saddle point for the gas-phase Ga(CH$_{3}$)$_{3}$ + HI → Ga(CH$_{3}$)$_{2}$I + CH$_{4}$ protonolysis reaction, reaction path with 2S+1 = 1 by ωB97X-D3(BJ) -> length of the Ga-C bond being cleaved 2.08 Å, Ga-C Mayer bond order (breaking bond) 0.76, length of the H-I bond being cleaved 1.77 Å, H-I Mayer bond order (breaking bond) 0.64, forming Ga–I bond length 2.91 Å, Mayer bond index for the forming Ga-I bond 0.32
amorphous Al$_{2}$O$_{3}$ with 7.2 OH/nm², reaction OH* + tBuCOOH → O2CtBu* + H2O (tBuCOOH = pivalic acid), 1.11 nm² surface unit cell by rev-vdW-DF2//r2SCAN+rVV10 (remark: not checked against measurements; one patch of a glass that a learned potential made; other bonds change too; the slab has a lower form) -> energy of the separated products relative to the separated reactants -0.13 eV, energy cost of desorbing the volatile by-product 1.04 eV
amorphous In-Zn oxide (In:Zn = 2:1), O atom (bonded to 3 In and 1 Zn; 2.00 Å from the defect) at an O vacancy (charge +2; the missing O was bonded to 3 In and 1 Zn; nearest metals In at 2.1 Å, In at 2.2 Å, Zn at 2.3 Å, In at 2.7 Å and Zn at 3.2 Å) by HSE06 on r2SCAN geometries (remark: such values missed their lab check; a learned potential made the glass; includes a lasting rearrangement of the glass) -> ¹⁷O quadrupolar coupling constant C_Q -1.58 MHz
glassy InGaZnO$_{4}$, Zn atom (bonded to 5 O at 1.97 to 2.20 Å) (the higher in coupling of 2 such), defect-free quenched configuration #7 by LAK on r2SCAN geometries (remark: such values missed their lab check; a learned potential made the glass) -> ⁶⁷Zn quadrupolar coupling constant C_Q 25.4 MHz
surface reaction Mo(CH$_{3}$C(CH$_{2}$)(CH$_{3}$)N)_ads → Mo_ads + CH$_{3}$C(CH$_{2}$)(CH$_{3}$)N_ads on Mo(111) by rev-vdW-DF2 (remark: this method puts whole depositions too far uphill) -> energy change of the surface reaction, each species adsorbed on its own 0.17 eV
Ti-site-substituted SrTiO$_{3}$ in the perovskite structure (1 Zr per 4 f.u.), single-domain (110) thin film, 0% in-plane biaxial strain, P1 structure, pseudocubic notation with a ≤ b, 0 K, strain held fixed by PBEsol (remark: the same calculation in r2SCAN+rVV10 missed its lab check; a very soft mode makes the permittivity uncertain normal to the film; for one orientation of the dopants; the cell is polar, so this may be a frozen ferroelectric's response; omits the quantum motion that keeps real SrTiO3 non-polar) -> minimum principal static relative permittivity 52.6, intermediate principal static dielectric constant 76.0, maximum static dielectric eigenvalue ε$_{max}$ 93.1
amorphous SiO$_{2}$ with 4.1 OH/nm², tricarbonyl(cycloheptatriene)molybdenum adsorbed on a full inhibitor layer of bis(dimethylamino)dimethylsilane (bound by SiMe2(NMe2)2 + H* → SiC4H12N* + C2H7N; 2.1 per nm²), 10 Pa gas pressure, 1.45 nm² cell by transition-state theory on r2SCAN+rVV10 (remark: not checked against measurements; one patch of a glass that a learned potential made; the slab has a lower form; with estimated vibrations) -> log10 of the equilibrium fractional coverage by the intact molecule at 250 °C, ignoring reactions -6.8
H at the Σ5 (310)[001] symmetric tilt grain boundary in fcc Cu, interstitial, 4.95 solute atoms per nm² by LAK + Landauer transport (remark: the same calculation in r2SCAN missed its lab check on pure metals' clean boundaries; may not be converged) -> RA_doped − RA_clean 0.123 fΩ m², specific resistance 0.280 fΩ m², mean electron reflectance 24.2 %, Landauer conductance per unit area 0.8649 ×10¹⁵ S/m²